Simulation summary

Task: estimate the CHGNet 0.3.0+D3(BJ) (machine-learned potential) result for SnO2 (tin dioxide) (space group P63mc, No. 186) (biaxially strained by +4.5% in the (0001) plane, cell otherwise fixed).
Answer: energy relative to the unstrained cell 50.09 meV/atom and mean in-plane stress, positive in tension 12.66 GPa

Q: What does AM05 give for RuSi2 (space group I4/mmm, No. 139)?
A: The calculated band gap is 0.00 eV.

Q: What does PBEsol give for ordered AlAs0.875Sb0.125 (space group Pmm2, No. 25) (remark: doubtful)?
A: The static dielectric constant is 12.0.

Q: What does PET-OMAD-S+D3(BJ) (machine-learned potential) give for Hf3ZrO8 (space group C2/m) (-2% biaxial strain in the (001) plane)?
A: The volume is 12.1 Å³ per atom.

Q: What does SevenNet-l3i5 (machine-learned potential) give for IrLuKO4 (space group I4mm, No. 107) (remark: without LO-TO splitting)?
A: The highest zone-center phonon frequency is 667 cm⁻¹.

Q: What does PBEsol give for WRuO5 (space group P4/nmm, No. 129)?
A: The net magnetic moment is 0.03 μB per atom.

Q: What does MACE-MPA-0 (machine-learned potential) give for YTaO4 (space group P21) (remark: without LO-TO splitting)?
A: The highest zone-center phonon frequency is 761 cm⁻¹.
When YTaO4 (M fergusonite (monoclinic)) is measured, the highest zone-centre phonon is 825 cm⁻¹ (Raman-active modes only, Raman spectroscopy).

Q: What does LAK give for ordered Sn0.5Ge0.5Te (space group Fd-3m, No. 227) (remark: doubtful: it includes the strain energy of another functional's geometry)?
A: The energy relative to the R-3m order is -0.174 meV/atom.

Task: estimate the r2SCAN result for Zn4YBa2O8 (space group Cmmm, No. 65) (keeping the Ba2YCu4O8 lattice) (remark: doubtful: the average over energy may be far from the value at the Fermi level itself, and can even change the other way).
Answer: density of states within about 0.4 eV of the Fermi level 0.196 states/eV per atom

Q: What does LDA give for Co9NbTa2 (space group P4/mmm, No. 123)?
A: The volume is 11.3 Å³ per atom.

Q: What does PBEsol give for cubic BaTiO3 (space group Pm-3m) (+1.2% biaxial strain in the (001) plane)?
A: The energy relative to the unstrained cell is 3.541 meV/atom and the mean in-plane stress, positive in tension is 3.969 GPa.

Task: estimate the PBEsol result for AlGaB2N4 (space group R3m, No. 160) (remark: without LO-TO splitting).
Answer: highest zone-center phonon frequency 1170 cm⁻¹

Q: What does revPBE give for ordered Ir2Ge0.5Si0.5 (space group P-6m2, No. 187) (pressurized to 6 GPa)?
A: The density of states within about 0.2 eV of the Fermi level is 0.474 states/eV per atom.

Task: estimate the MEAM (force field) result for Ni6FeMn (space group Fm-3m, No. 225) (ε_biax = -2.25% in the (001) plane).
Answer: volume 11.1 Å³ per atom

Q: What does r2SCAN give for HfLa2N2O2 (space group P-6m2, No. 187)?
A: The formation energy is -2.49 eV per atom.

Q: What does PBE give for GaBNP (space group P3m1, No. 156)?
A: The lattice constant a is 3.209 Å, the lattice constant c is 5.394 Å, the density is 4.332 g/cm³ and the mean distance to the nearest neighbour is 1.786 Å.